{"formula": "antiperovskite Co₃InN", "xc": "DFT-PBEsol", "formation energy [eV per atom]": -0.13}